Simulation summary

PET-OMat-S+D3(BJ) (machine-learned potential) predicts that CuC4N3 (Ima2) has a lowest optical phonon at the zone centre (negative if imaginary) of 64.77 cm⁻¹.
PET-MAD-S 1.6+D3(BJ) (machine-learned potential) gives AlGaPAs (R3m) (uniaxial strain ε = -1% along [0001]) a lowest optical phonon at the zone centre (negative if imaginary) of 72.16 cm⁻¹.
PBEsol predicts that Cu3TaTi2 (Pmmm) has a lowest optical phonon at the zone centre (negative if imaginary) of 74.51 cm⁻¹, an electron-phonon coupling constant λ of 0.754 and an electrons' mean free path at 300 K of 2.893 nm.
LDA gives CuCdLaCa (F-43m) a lowest optical phonon at the zone centre (negative if imaginary) of 59.03 cm⁻¹.
MACE-MPA-0 (machine-learned potential) predicts that MoWNbTa (I4/mmm) ((001) in-plane biaxial strain of -0.5%) has a lowest optical phonon at the zone centre (negative if imaginary) of 121.9 cm⁻¹.
PET-OMat-S (machine-learned potential) predicts that CaMgTe2 (P4/mmm) has a lowest optical phonon at the zone centre (negative if imaginary) of 42.50 cm⁻¹.
r2SCAN gives ZnSr2O3 (Immm) a lowest optical phonon at the zone centre (negative if imaginary) of -201.6 cm⁻¹, a mean electronic relative permittivity of 4.073 and a long-wavelength refractive index (mean over directions) of 2.018.
PET-MAD-S 1.6 (machine-learned potential) predicts that PdLaSi (P-6m2) (uniaxial strain ε = +1.2% along [1-100]) has a lowest optical phonon at the zone centre (negative if imaginary) of 99.29 cm⁻¹.
PET-OMat-S (machine-learned potential) gives In2AlGaB2P6 (P1) a lowest optical phonon at the zone centre (negative if imaginary) of 76.43 cm⁻¹.
PET-OMat-S (machine-learned potential) gives Pb2Au2LiNaTe4 (P2) (-3% strain along the [100] axis, no transverse cell relaxation) a lowest optical phonon at the zone centre (negative if imaginary) of 28.23 cm⁻¹.
HSE06 gives ZnK2Te2 (Ibam) a lowest optical phonon at the zone centre (negative if imaginary) of 48.04 cm⁻¹.
HSE06 predicts that RhIrBaO6 (P312) has a lowest optical phonon at the zone centre (negative if imaginary) of 80.27 cm⁻¹.